First-principles data

According to transition-state theory on r²SCAN+rVV10, the reaction Hf-O + H2 → Hf-H + H-O of one molecule with one Hf-O bond in amorphous La2Hf2O7 (at one 2.15 Å bond picked for a low transition state and for a low product, with the attacked Hf bonded to 6 O, and the leaving O to 2 Hf and 2 La at angles of 90°, 123° and 126° to the bond) (remark: not checked against measurements; a learned potential made the glass; other bonds change too; may be several orders of magnitude too high; the search is unsure in glasses with a metal; the energy may include a settling of the glass; no tunnelling or back reaction) has a log10 per-bond rate (s⁻¹, equilibrated with 1 bar of gas, 25 °C) of -3.2. According to transition-state theory on r²SCAN+rVV10, the reaction Si-H + H2S → Si-SH + H2 of one molecule with one Si-H bond in amorphous H12Si108 (a-Si:H, 10 at.% H) (Si–H bond of 1.5 Å selected to give a low product energy, with 1 H and 3 Si around the attacked Si and 1 Si on the leaving H) (remark: not checked against measurements; a learned potential made the glass; other bonds change too; some cells of the glass have a lower form; may be several orders of magnitude too high; no tunnelling or back reaction) has a log10 per-bond rate (s⁻¹, equilibrated with 1 bar of gas, 25 °C) of -19.6.